Calculated properties

Within LDA, Cd2SeTe (P3m1, trigonal) (-0.5% biaxial strain in the (11-20) plane) is found to have a strain normal to the (11-20) plane of 0.561 %.
TaNb4N5 (P-6m2, hexagonal) (-2.4% biaxial strain in the (11-20) plane) was studied in r²SCAN, where its strain normal to the (11-20) plane equals 1.520 %.
Ag5Pb2O6 (P-31m, trigonal) (-1.5% biaxial strain in the (11-20) plane) was studied in GGA-PBE, where its strain normal to the (11-20) plane equals 1.940 %.
Mg3ZnO4 (P3m1, trigonal) (+1.5% biaxial strain in the (11-20) plane) was studied in GGA-PBEsol, where its strain normal to the (11-20) plane equals -1.469 %.